Calculated properties

* tantalum nitride (TaN) (P-62m, No. 189), P in an interstitial position (P_{i}), most stable site, P takes a site of N and pushes that atom out, P next to 5 N and 5 Ta, host N displaced off the lattice sites: r²SCAN lowest of the three local vibrational mode energies of P (host atoms fixed) 58 meV, energy quantum of the second-highest of the three localised phosphorus vibrations with the host held fixed 63 meV, highest of the three localised-mode energies of phosphorus (frozen host) 65 meV
* TaC (Fm-3m), P trapped at a vacancy of Ta, P next to 3 C: r²SCAN lowest of the three local vibrational mode energies of P (host atoms fixed) 36 meV, energy quantum of the second-highest of the three localised phosphorus vibrations with the host held fixed 42 meV, highest of the three localised-mode energies of phosphorus (frozen host) 42 meV